Calculated properties

sapphire (Al2O3), nitrogen on the oxygen site next to nitrogen on the oxygen site, charge -1, spin 1/2, about C1 symmetry, nucleus: Al with 5 O at 1.87 to 1.98 Å and 1 N at 1.88 Å, 1.88 Å from the atom with the most spin by PBEsol on HSE06 geometries -> ²⁷Al nuclear quadrupole coupling constant (NQCC) -6.58 MHz, local spin population from Voronoi analysis 0.006 electrons